When Mo(111) with one top-layer Mo atom replaced by As is calculated with r²SCAN+rVV10 on rescaled rev-vdW-DF2 geometries (remark: the same calculation in rev-vdW-DF2 missed its lab check on pure metals), the substitution energy (As taken from gaseous AsH3 minus 3/2 H2, Mo returned to solid Mo) is -3.03 eV and the segregation energy (from the like site 5.2 Å deep, negative if this site is favored) is -3.08 eV.